Crystal & Case & Method & Remark & Result \\
\hline
a free-standing (101) film of 8 cation layers cut from polar orthorhombic (Pca21) ZrO2 & polar axis c, at -1.5% biaxial strain, with 1 × (OH⁻ added on the positive face and H⁺ added on the negative face) per 36 Å² cell & one-shot HSE06 on r²SCAN+rVV10 orbitals and geometries & not checked against measurements; sensitive to the arrangement of H; the k-mesh can miss a band edge & ionisation energy (polarization's positive face) 6.85 eV; ionisation energy (polarization's negative face) 6.88 eV; electron affinity (polarization's positive face) 1.66 eV; electron affinity (polarization's negative face) 1.69 eV; computed band gap (counting any surface states) 5.2 eV \\
freestanding (011)-oriented monoclinic HfO₂ (P21/c) thin film with a thickness of 8 cation layers & with 1 × (O added as a peroxide) on each face per 37 Å² cell & r²SCAN+rVV10 & the same calculation in HSE06 missed its lab check; the k-mesh can miss a band edge & ionisation energy (from the bulk band edge, mean of both faces) 7.69 eV \\
free-standing Hf₀.₅Zr₀.₅O₂ slab (parent phase: polar orthorhombic Pca21, orientation: (100), cation layers: 6) & polar axis c, Hf and Zr in alternate planes, with 1 × (O added as a peroxide) on each face per 26 Å² cell & r²SCAN+rVV10 & not checked against measurements; the k-mesh can miss a band edge & ionisation energy (polarization's positive face) 7.12 eV; ionisation energy (polarization's negative face) 7.31 eV; electron affinity (polarization's positive face) 3.13 eV; electron affinity (polarization's negative face) 3.32 eV; computed band gap (counting any surface states) 4.0 eV \\